Calculated properties

formula	system	functional	remark	isotropic static electronic polarizability [Å3]
gaseous IrCp(CO)(NCMe)	name: (acetonitrile)(carbonyl)(cyclopentadienyl)iridium	ωB97M-V without VV10//ωB97X-D3(BJ)	not checked against measurements	21.4
gaseous PH2(iPr)	name: isopropylphosphine	ωB97M-V without VV10//ωB97X-D3(BJ)	not checked against measurements	10.0
gaseous AlF	name: aluminium monofluoride	ωB97M-V without VV10//ωB97X-D3(BJ)	not checked against measurements	5.71
gaseous SnF3Br	name: bromotrifluorotin	ωB97M-V without VV10//ωB97X-D3(BJ)	not checked against measurements	8.18
gaseous Rh(OH)2	name: dihydroxorhodium	ωB97M-V without VV10//ωB97X-D3(BJ)	not checked against measurements	6.76
gaseous Ni(OAc)2	name: bis(acetato)nickel	ωB97M-V without VV10//ωB97X-D3(BJ)	not checked against measurements; a ground state's spin is unsure	12.4
gaseous SrMe	name: methylstrontium	ωB97M-V without VV10//ωB97X-D3(BJ)	not checked against measurements	27.4
gaseous Ga(OH)2	name: dihydroxogallium	ωB97M-V without VV10//ωB97X-D3(BJ)	not checked against measurements	6.44